Formula & Space group & Functional & Remark & Formation energy per atom [eV per atom] \\
\hline
La$_{3}$Ir$_{8}$Ag & R3m & PET-MAD-S 1.6 (machine-learned potential) & - & -0.52 \\
Ta$_{4}$OsFe$_{2}$Ir & R-3m & PET-OMat-S (machine-learned potential) & - & -0.27 \\
FeCoPtNi & Pmmm & PBE & doubtful: it includes the strain energy of another functional's geometry & -0.12 \\
MgPbS$_{2}$ & P4/mmm & PBE & - & -0.81 \\
CuInO$_{2}$ (copper indium oxide) & P4mm & PBE & - & -0.68 \\
SnSTe & P-6m2 & r2SCAN+rVV10 & doubtful: it includes the strain energy of another functional's geometry & -0.06 \\
Ba$_{4}$SrSn$_{5}$O$_{15}$ & P4/mmm & PBE & doubtful: it includes the strain energy of another functional's geometry & -2.14 \\
ordered Sc$_{0.5}$In$_{0.5}$N & P3m1 & MACE-MPA-0 (machine-learned potential) & - & -0.82 \\
CdZn$_{5}$O$_{6}$ & P3m1 & PBEsol & - & -1.37 \\
ReMo$_{3}$S$_{8}$ & P-6m2 & PBE & doubtful: it includes the strain energy of another functional's geometry & -0.75 \\
Ba$_{2}$RuNbO$_{6}$ & Fm-3m & revPBE & - & -2.46 \\
LiO$_{4}$I & I4$_{1}$/a & PBEsol+D3 & - & -0.63 \\
MnCoF$_{4}$ & Cmmm & PBEsol & - & -1.96 \\
LiGaGe-type lithium zinc antimonide & - & PBE+D3 & doubtful: it includes the strain energy of another functional's geometry & -0.40 \\
CuSb$_{2}$GaSe$_{5}$ & P3m1 & PBE+D3(BJ) & - & -0.26 \\
AuB$_{3}$P$_{3}$ & Pm & rSCAN & doubtful: it includes the strain energy of another functional's geometry & 0.13 \\